Calculated properties

A C-for-N substitution (C(N)) (next to 3 Nb and 3 Ta) in N6 Nb2 Ta1 V3 in P-6m2, hexagonal (5.56% C) was studied in revPBE, where its density of electronic states g(E) within roughly 0.4 eV on either side of the Fermi level equals 0.252 states/eV per atom.